Gd4Zr3O12 (space group P-1) / r²SCAN / calculated band gap: 4.46 eV
SrZrxSn1−xO3 (x = 0.125) (space group Pnma), chemically disordered alloy / HSE / calculated band gap: 4.16 eV
sulvanite-type TaCu3Te4 / r²SCAN+rVV10 / calculated band gap: 1.25 eV
Ta4Ba5O15 (space group P-3m1) / r²SCAN / calculated band gap: 3.62 eV; vs experiment: band gap 3.9 eV (layered perovskite type, powder)
CePb2Cl8 (space group C2/m) / r²SCAN+rVV10 / calculated band gap: 1.38 eV
GdTa0.375Nb0.625O4 (space group C2/c), random alloy / HSE / calculated band gap: 5.30 eV
VxMo1−xP4 (x = 0.75) (space group C2/c), chemically disordered alloy / HSE / calculated band gap: 0.85 eV
In0.667Sc5.333WO12 (space group R-3), chemically disordered alloy / HSE / calculated band gap: 4.64 eV